Simulation summary

bare Si(001)-2×1 surface, reaction H2O(g) → OH* + H* (dissociative adsorption) at the two atoms of one dimer (bare Ge and bare Ge), 2.36 nm² cell / r2SCAN+rVV10 (remark: not checked against measurements; the adsorbed state is at another site) / adsorption energy before reaction (negative if bound): -0.92 eV
zinc blende ZnO doped with 33.3% Cd on the cation sites, stress-free, one quasi-random Zn32Cd16O48 cell / r2SCAN+rVV10 (remark: not checked against measurements) / energy relative to the wurtzite-type (B4) structure: 16.5 meV per formula unit
interfacial H in the Mo(110)/Ta-TaN(0001) coincidence interface (Ta-terminated TaN, WC structure type), one solute atom per 1.05 nm², matched at 15:14 surface cells, rotated by 0.4°, TaN strained by 1.4% and -0.7% / r²SCAN (remark: not checked against measurements; an idealized interface, with no sites tried inside the TaN; the host has moments that may be an artifact) / E_seg,FS (interstitial site in bulk Mo, solute on the Mo fracture surface, negative if favourable): -1.40 eV
the reaction SiH3F* → SiH2F* + H* on Ru/Si-terminated CsCl-type RuSi(110) / harmonic transition-state theory on r2SCAN+rVV10//rev-vdW-DF2 (remark: the same calculation in rev-vdW-DF2 missed its lab check on barriers; it probably has a faster way to split) / decadic logarithm of the forward rate coefficient in s⁻¹ at 200 °C: 9.0 / decadic logarithm of the forward rate coefficient in s⁻¹ at 300 °C: 9.8 / decadic logarithm of the forward rate coefficient in s⁻¹ at 400 °C: 10.4 / log10 of the site-normalized backward rate constant in s⁻¹ at unit coverages, 300 °C: 9.9 / base-10 logarithm of the reactive sticking coefficient at 300 °C: 0.0